Computed values

SrV3O8 (C2/m), (100) surface, 4.3 Å film; r²SCAN+SOC; magnetic moment per atom: 0.08 μ_B/atom
Hf2ZrTiPd4Ge8 (I4mm); HSE06; computed Eg: 0.00 eV
La2AsSe (P4/mmm), (110) surface, 9.1 Å film; PBEsol; surface formation energy: 0.62 J/m²
Co₃GaAl₂ (P4/mmm), Hg_Ga, on 1 of 4 sublattice sites; r²SCAN+rVV10 (remark: doubtful: it includes the strain energy of another functional's geometry); ΔE_sub: 2.41 eV